SrAgMnTe3 (space group P21/m)
functional: r2SCAN+rVV10
elastic constant (C11): 38.2 GPa
elastic constant (C12): 27.3 GPa
elastic constant (C13): 34.8 GPa
elastic constant (C22): 72.8 GPa
elastic constant (C23): 34.4 GPa
elastic constant (C33): 62.8 GPa

Sc<sub>2</sub>IrSi<sub>2</sub> (space group P4/mbm)
functional: DFT-r2SCAN
elastic constant (C11): 221 GPa
elastic constant (C12): 193 GPa
elastic constant (C13): 79.9 GPa
elastic constant (C33): 233 GPa
elastic constant (C44): 91.6 GPa
elastic constant (C66): 123 GPa

C<sub>10</sub>H<sub>24</sub>N<sub>2</sub>O<sub>2</sub> (space group P2<sub>1</sub>)
functional: r2SCAN+rVV10
elastic constant (C44): 6.6 GPa
elastic constant (C55): 9.2 GPa
elastic constant (C66): 8.0 GPa
elastic constant (C15): -0.4 GPa
elastic constant (C25): 2.1 GPa
elastic constant (C35): -3.7 GPa

Mg<sub>3</sub>Ti<sub>9</sub>O<sub>20</sub> (space group P1)
functional: r2SCAN+U
elastic constant (C45): 2.8 GPa
elastic constant (C46): 0.0 GPa
elastic constant (C56): 0.0 GPa

Ag<sub>6</sub>(TeO<sub>6</sub>)(O<sub>2</sub>) (space group R-3)
functional: DFT-r2SCAN
elastic constant (C11): 55.4 GPa
elastic constant (C12): 35.5 GPa
elastic constant (C13): 42.2 GPa
elastic constant (C33): 72.4 GPa
elastic constant (C44): 16.5 GPa
elastic constant (C14): 5.4 GPa

Ca(BF<sub>4</sub>)<sub>2</sub> (space group C2/c)
functional: DFT-r2SCAN
elastic constant (C46): 0.6 GPa

C<sub>14</sub>H<sub>16</sub>CoN<sub>6</sub>O<sub>4</sub>S<sub>2</sub> (space group P-1)
functional: r2SCAN+rVV10
elastic constant (C24): -1.3 GPa
elastic constant (C25): 2.1 GPa
elastic constant (C26): -1.6 GPa
elastic constant (C34): 4.2 GPa
elastic constant (C35): -0.5 GPa
elastic constant (C36): 2.8 GPa

Ti2V2O7 (space group P1)
functional: r2SCAN+U
elastic constant (C24): -5.3 GPa
elastic constant (C25): 1.3 GPa
elastic constant (C26): 25.3 GPa
elastic constant (C34): -17.0 GPa
elastic constant (C35): 10.7 GPa
elastic constant (C36): 32.2 GPa